Crystal, Symmetry, Functional, Remark, Result
RbLiCo2Br8, P-1, r2SCAN+U+rVV10, -, mean electron mass 16.00 electron masses
monoclinic Sc6C2SeS3, "C2/m, #12", DFT (r2SCAN), -, elastic constant (C44) 97.9 GPa; elastic constant (C55) 77.9 GPa; elastic constant (C66) 78.1 GPa; elastic constant (C15) 0.9 GPa; elastic constant (C25) -4.6 GPa; elastic constant (C35) 1.6 GPa
orthorhombic Mg2CuZn2, "Cmc2_1, #36", DFT (r2SCAN), -, "electrons per atom (filled shells, Cu 3d) 9.8; band centre from the Fermi level (filled shells, Cu 3d) -3.39 eV; electrons per atom (filled shells, Zn 3d) 10; band centre from the Fermi level (filled shells, Zn 3d) -7.70 eV"
trigonal Sr3Ti2TaO9, "P-3m1, #164", r2SCAN+U, "metallic, and in good metals electrons carry most of the heat", bulk over shear modulus 1.71; longitudinal sound speed 7.28 km/s; transverse sound speed 4.18 km/s; mean sound speed 4.64 km/s; Debye temperature 596 K; minimum lattice thermal conductivity 1.6 W/(m K)
monoclinic Sr3S2I2, "C2/m, #12", r2SCAN+rVV10, -, field gradient Vzz (S) -0.51 ×10²¹ V/m²; field gradient's asymmetry (S) 0.25; quadrupole coupling size (S) 0.857 MHz; highest NQR line (S) 0.433 MHz; field gradient Vzz (I) 8.19 ×10²¹ V/m²; field gradient's asymmetry (I) 0.97
Ba3CaPu2O9, P321, r2SCAN+U, -, nearest neighbours (Pu–O) 2.08 Å; nearest neighbours (Ca–O) 2.31 Å; nearest neighbours (Ba–O) 2.74 Å
orthorhombic ordered Sr0.25Ca0.75Se, "Cmmm, #65", r2SCAN+rVV10, -, hole mass (along c) 0.76 m_e; hole mass (along a) 0.77 m_e; hole mass (along b) 0.78 m_e
trigonal NaCuMgF6, "P312, #149", r2SCAN shifted to the HSE06 gap, -, onset of direct absorption at 1 per μm 4.29 eV; theoretical onset above band gap 0.02 eV; onset of direct absorption at 10 per μm 4.74 eV; direct absorption at 589 nm 0.00 per μm; efficiency of an ideal solar cell 0.5 μm thick by direct absorption 0.0 %
Zr2Ni4InAl, P-3m1, DFT (r2SCAN), -, wavelength (dip in reflectance) 660 nm; reflectance (dip in reflectance) 39 %
Sr2Rh4Ge3Sb, P-4m2, DFT (r2SCAN), -, mean Bader basin volume (Sr) 17.6 Å³; mean Bader basin volume (Rh) 21.2 Å³; mean Bader basin volume (Ge) 17.9 Å³; mean Bader basin volume (Sb) 21.4 Å³
monoclinic Ca8Ir2Pt, "Cm, #8", DFT (r2SCAN), -, mean Bader basin volume (Ca) 18.6 Å³; mean Bader basin volume (Ir) 57.5 Å³; mean Bader basin volume (Pt) 52.7 Å³
trigonal CaSn(OH)2Br2, "P3m1, #156", DFT (r2SCAN), -, energy above hull 68 meV/atom; cohesive energy 3.85 eV/atom; density 4.00 g/cm³; formation energy with spin-orbit coupling -1.552 eV/atom